tetragonal intermetallic Y2LaNi (P4mm)
functional: PET-OMat-S (machine-learned potential)
lowest Γ-point phonon frequency excluding acoustic modes (imaginary reported as negative): 58.60 cm⁻¹

ZnZrPbO5 (P-1)
functional: SevenNet-0 (machine-learned potential)
bulk modulus B: 128 GPa

monoclinic intermetallic Pd4InGaAl4 (C2/m)
functional: r²SCAN
V/N: 16.7 Å³ per atom

hexagonal intermetallic Ti5Nb (P-62m)
functional: GGA-PBEsol
V/N: 16.9 Å³ per atom

orthorhombic FeMn3B2 (iron manganese boride) (Fmm2)
functional: HSE
density of states within about 0.2 eV of the Fermi energy: 0.485 states/eV per atom

tetragonal intermetallic Hf3CuZn2 (P4/mmm)
functional: MACE-MPA-0 (machine-learned potential)
lowest Γ-point phonon frequency excluding acoustic modes (imaginary reported as negative): 70.88 cm⁻¹

V6IrGa (Pm-3)
functional: HSE
formation energy from the elements: -0.44 eV per atom

CsBe4P3 (P4/mmm)
functional: GAM
elastic tensor component C13: 22.65 GPa
elastic tensor component C33: 92.11 GPa
elastic tensor component C44: 32.65 GPa
ν_VRH: 0.203
longitudinal acoustic velocity (polycrystalline average): 5.758 km s⁻¹
shear sound speed (polycrystalline): 3.515 km s⁻¹

PbSnSe2 (P4/mmm), +1.6% biaxial strain in the (001) plane
functional: LDA
lowest Γ-point phonon frequency excluding acoustic modes (imaginary reported as negative): -48.32 cm⁻¹

In2AlPSb2 (Cm), at 1 GPa
functional: HSE
theoretical Eg (direct): 1.035 eV

rhombohedral Sb4S3SeTe2 (R3m)
functional: PET-MAD-S 1.6+D3(BJ) (machine-learned potential)
elastic tensor component C44: 22.74 GPa
ν_VRH: 0.265

tetragonal intermetallic Mg2RuPtCu4 (I4/mmm)
functional: SevenNet-l3i5 (machine-learned potential)
bulk modulus B: 131 GPa

orthorhombic GaAl2P3 (gallium aluminum phosphide) (C2221)
functional: PBEsol+D3(BJ)
formation energy from the elements: -0.46 eV per atom

tetragonal intermetallic CuInSn (P42/mmc), on the lattice of AuInSn
functional: GGA-PBEsol
phonon-limited in-plane resistivity ρab at 300 K: 12.05 μΩ cm
c-axis electron-phonon resistivity at 300 K: 12.97 μΩ cm
dimensionless electron–phonon coupling λel-ph: 0.602
electron MFP at 300 K: 8.498 nm

tetragonal intermetallic TaCuPtPd (I-4m2)
functional: r²SCAN
ρ(300 K): 66.5 μΩ cm

rock-salt ZnO (Fm-3m), +1.5% uniaxial strain along [001]
functional: GW (G0W0@HSE06)
remark: doubtful: the differences between the cells may be largely numerical noise or rounding
theoretical band-gap energy: 3.08 eV
measured: unstrained ZnO (hexagonal): band gap = 3.2 eV (300 K, direct)

tetragonal La2Rh2AlSi (lanthanum rhodium aluminum silicide) (P4mm)
functional: TM
theoretical band-gap energy: 0.00 eV

tetragonal NaAlS2 (sodium aluminum sulfide) (I-42d), on the lattice of AgAlS2
functional: GGA-PBEsol
total (electronic + ionic) dielectric constant: 6.1

Sr2AlAu (Amm2)
functional: GGA-PBEsol
density of states within about 0.2 eV of the Fermi energy: 0.826 states/eV per atom
⟨vF⟩: 3.688 10⁵ m/s
G_VRH: 11.36 GPa
E_VRH: 30.68 GPa
Drude ħω_p (rms average over x, y and z): 3.839 eV
direction-averaged resistivity scaling figure of merit (ρ0λ): 16.68 10⁻¹⁶ Ω m²

monoclinic In2SeS (Cm), +2% uniaxial strain along [010]
functional: MACE-MPA-0+D3(BJ) (machine-learned potential)
total energy per atom referenced to zero strain: 1.696 meV/atom
uniaxial stress (tension positive): 1.086 GPa

infinite-layer SrCuO2 (P4/mmm), +4.5% shear strain between [110] and [001]
functional: r2SCAN+rVV10
density of states within about 0.2 eV of the Fermi energy: 0.173 states/eV per atom
⟨vF⟩: 6.950 10⁵ m/s

hexagonal intermetallic Ti2PtPdIn2 (P-6m2)
functional: HSE
V/N: 17.2 Å³ per atom

monoclinic SrCa5O6 (strontium calcium oxide) (C2/m)
functional: r²SCAN
remark: doubtful
electron band mass: 0.56 m₀

tetragonal intermetallic Fe2CoPtNi2 (P4mm), -2.4% biaxial strain in the (110) plane, other dimensions held
functional: optB88-vdW
magnetic moment: 1.40 μ_B/atom